First-principles data

Cu3Au-type LiAu3 / anisotropic Eliashberg theory in r²SCAN / anisotropic Migdal–Eliashberg critical temperature T_c calculated with r²SCAN: 0.0 K
RaBaPt2 (P-6m2) / anisotropic Eliashberg theory in r²SCAN / anisotropic Migdal–Eliashberg critical temperature T_c calculated with r²SCAN: 0.0 K